| Crystal | Symmetry | Functional | Least principal strain coefficient in a field along the polar axis [pC/N] | Largest coupling of a shear thickness vibration [%] | Largest transverse coefficient e31,f of a clamped film [C/m²] | Largest harvesting figure e31,f²/ε [GPa] |
|---|---|---|---|---|---|---|
| Cs2Mo3O9(TeO3) | P6_3 | r2SCAN meta-GGA | -4.7 | 14.6 | 0.57 | 3.3 |